compound  system  functional  remark  C_Q (e²qQ/h) of ¹¹⁵In [MHz]
amorphous InGaZnO4 of low density (4.75 g/cm³)  In atom (bonded to 5 O; 3.98 Å from the defect) at an O vacancy holding two H (charge +2; as one H on metal and a hydroxyl; the missing O was bonded to 1 In, 1 Ga and 1 Zn; nearest metals Ga at 1.8 Å, In at 2.1 Å, Zn at 2.6 Å, Ga at 3.1 Å and Zn at 3.8 Å)  HSE06 on r²SCAN geometries  such values missed their lab check, which had only other elements; a learned potential made the glass  448